Within r²SCAN+rVV10+SOC, C_Ge (site 1 of 5) in Sn5Ge5Si2 (P3m1) (substitution level 1/15) is found to have a substitutional energy of 2.0 eV. The (001) surface of Ag2La4O (I4/mmm) (thickness t = 15.1 Å) was studied in HSE06, where its E_vac − EF equals 2.3 eV.